Simulation summary

formula; symmetry; case; functional; remark; result
MoSi2; I4/mmm; interstitial O; r²SCAN + defect scattering theory; "not checked against measurements; only the initial slope, as a whole at.% may add far less"; "direction-averaged residual resistivity per atomic percent in the dilute limit 43.7 μΩ cm per at.%; a-axis residual resistivity per atomic percent in the dilute limit 29.3 μΩ cm per at.%; residual resistivity increase per at.% of defects along [001], dilute limit 72.7 μΩ cm per at.%"
transfer of one CH3CH(CH2)CH3 ligand from adsorbed Al(CH3CH(CH2)CH3)2I to the Al/Sc-terminated Al3Sc(111) surface to leave adsorbed Al(CH3CH(CH2)CH3)I; -; -; RPBE//rev-vdW-DF2; an adsorbate has partly split; intrinsic activation energy of the surface step, from the adsorbed reactant 0.79 eV
the reaction CO* → C* + O* on Al/Ni-terminated NiAl(110) precovered with 4.3 CO per nm²; -; 0.94 nm² cell; harmonic transition-state theory on optB88-vdW//rev-vdW-DF2; the same calculation in rev-vdW-DF2 missed its lab check on clean surfaces' barriers; "log10(k1/s⁻¹), forward step, T = 200 °C -5.1; log10(k1/s⁻¹), forward step, T = 300 °C -2.2; log10(k1/s⁻¹), forward step, T = 400 °C -0.1; log₁₀(k_−1/s⁻¹), reverse step, per site with θ = 1 for each reacting adsorbate, T = 300 °C -5.3; base-10 logarithm of the reaction probability per incident gas molecule at 300 °C, if not blocked by the layer -7.7"
extra Ru atom in fluorosilicate glass (SiOF) with 7% F; -; charge +1, Fermi level at mid-gap, mean over cells' lowest sites; HSE06 on r²SCAN geometries; "not checked against measurements; the glass is a bond-switching model"; insertion energy relative to an isolated Ru atom -1.49 eV
cluster of 4 Bi atoms on graphene; -; lowest form found, unreacted with the surface; DFT-PBEsol; the same calculation in r2SCAN+rVV10 missed its lab check; "per-atom dissociation energy of the supported cluster into isolated adatoms 2.39 eV; single-atom removal energy, referenced to an isolated adatom on the surface 4.01 eV; Eb/n relative to isolated gas-phase atoms (positive = bound) 2.43 eV; reaction energy for dissociation into adsorbed fragments of 2 and 2 atoms 3.39 eV"
Ta(CH3)3Cl(ads) → Ta(CH3)3(ads) + Cl(ads) on Si-terminated TaSi2(10-12); -; -; harmonic transition-state theory on optB88-vdW//rev-vdW-DF2; the same calculation in rev-vdW-DF2 missed its lab check on barriers; "log10(k1/s⁻¹), forward step, T = 200 °C 7.9; log10(k1/s⁻¹), forward step, T = 300 °C 8.6; log10(k1/s⁻¹), forward step, T = 400 °C 9.0"
La substituting for Zr paired with an O vacancy at the 180° domain wall on (100) in polar orthorhombic (Pca2₁) ZrO2; -; with the tetragonal pattern reversed and the polar layers in register, charge +1, defect at (0, 0, 0) and (0.25, -0.25, -0.25) of the non-polar parent's cell, 3-fold O site, one defect per 51 Å² of wall; r²SCAN on r²SCAN+rVV10 geometries; "not checked against measurements; the wall slides freely from some places; the wall is held partway through a step, so it depends on the defects' spacing; uncorrected for its images' field, which can attract the wall"; defect-to-DW binding energy (positive means attraction) 0.867 eV
the reaction CCHCHCHCO* → CHCHCHC* + CO* on Rh(111); -; -; rev-vdW-DF2; not checked against measurements; ΔE_rxn (species adsorbed separately) -0.66 eV